Q: What does r2SCAN give for Sn4Ge10SiC (space group P1, No. 1) (-1.5% biaxial strain in the (001) plane)?
A: The length of lattice vector a is 6.887 Å, the cell length b is 8.027 Å, the unit-cell edge length c is 8.187 Å, the ρ_calc is 5.527 g/cm^3, the average nearest-neighbor distance is 2.342 Å and the shortest C–neighbor distance in the first coordination shell is 2.034 Å.

Task: estimate the B3LYP result for matlockite-type GdOCl.
Answer: highest spin magnetic moment among all atomic sites 6.842 μ_B

Q: What does PET-OMat-S (machine-learned potential) give for Hf3SbN (space group Pm-3m)?
A: The lowest ω_opt(Γ) (< 0 if imaginary) is 89.09 cm-1.

Q: What does r2SCAN give for Al4PAsSb2 (space group Cm) (-3% uniaxial strain along [001])?
A: The computed smallest valence-to-conduction band gap at the same k-point is 1.369 eV.

Task: estimate the PBEsol result for Hf3CoO (space group Cmcm).
Answer: average volume per atom 15.0 A^3/atom

Q: What does r2SCAN give for Ba2ZnO3 (space group Immm, No. 71)?
A: The effective mass of electrons is 0.61 m0.

Q: What does PBEsol give for Ta8Re (space group I4/mmm, No. 139)?
A: The second-order elastic constant C33 is 331.0 GPa, the second-order elastic constant C44 is 76.48 GPa, the isotropic Poisson ratio (VRH) is 0.346, the isotropic aggregate VP is 4.327 km/s, the transverse wave speed cT in a polycrystalline solid is 2.102 km/s and the θD from elastic constants is 272.3 K.

Task: estimate the r2SCAN result for IrCu5 (space group P4/mmm, No. 123).
Answer: formation energy from the elements 0.08 eV/atom

Q: What does r2SCAN give for ZrScFe7 (space group Cm, No. 8)?
A: The average volume per atom is 13.9 A^3/atom.

Q: What does r2SCAN give for BiSbTe (space group Pnma, No. 62) (on the lattice of BiAsTe)?
A: The K0 is 36 GPa.

Q: What does MACE-MPA-0 (machine-learned potential) give for FeNi4PdSb (space group P4/mmm, No. 123)?
A: The formation energy from the elements is -0.04 eV/atom.

Task: estimate the DSH result for C32H16B2Co2O8 (space group P-1, No. 2).
Answer: computed band gap Eg 4.32 eV